EAM (force field) run on tetragonal TaMo8 in I4/mmm finished: elastic constant C44 = 110.6 GPa, highest Γ-point phonon frequency of the simulation cell = 252.2 cm^-1, Poisson's ratio from the Hill-averaged bulk and shear moduli = 0.302, longitudinal sound velocity vl (polycrystalline) = 6.091 km s⁻¹, transverse acoustic velocity vT in polycrystalline form = 3.243 km s⁻¹, elastic Debye temperature θD = 429.6 K
SevenNet-0 (machine-learned potential) run on trigonal RuCo2Ag in P3m1 finished: elastic constant C44 = 34.53 GPa, Poisson's ratio from the Hill-averaged bulk and shear moduli = 0.387, longitudinal sound velocity vl (polycrystalline) = 5.327 km s⁻¹, transverse acoustic velocity vT in polycrystalline form = 2.288 km s⁻¹, elastic Debye temperature θD = 323.2 K
EAM (force field) run on Co7Pd2Ni5 in P3m1 finished: elastic constant C44 = 51.99 GPa, Poisson's ratio from the Hill-averaged bulk and shear moduli = 0.339
MACE-MPA-0 (machine-learned potential) run on tetragonal Co5Ga4Ge in P4/mmm finished: elastic constant C44 = 90.50 GPa, Poisson's ratio from the Hill-averaged bulk and shear moduli = 0.335, longitudinal sound velocity vl (polycrystalline) = 5.446 km s⁻¹, transverse acoustic velocity vT in polycrystalline form = 2.711 km s⁻¹, elastic Debye temperature θD = 396.4 K